CuScSe$_{2}$ in C2/m, monoclinic | r2SCAN+rVV10 | ρ: 5.42 g/cm³ | decomposition energy (negative if stable): -3 meV/atom | energy of cohesion: 4.73 eV/atom; vs experimental value: CuScSe2 (trigonal, P-3): density = 5.39 g/cm³ (X-ray)
(110)-oriented Zr$_{3}$BiN surface in Pm$\bar{3}$m, cubic | r2SCAN | specific surface energy: 1.1 J m-2
Nb$_{3}$GaC in Cmcm, orthorhombic | r2SCAN | surface energy for the energetically favored orientation and termination: 2.18 J m-2 | work function of the most stable termination of the lowest-energy surface: 4.39 eV
Co$_{10}$AlB$_{3}$ in Fm$\bar{3}$m, cubic | r2SCAN | calculated bandgap energy: 0.0 eV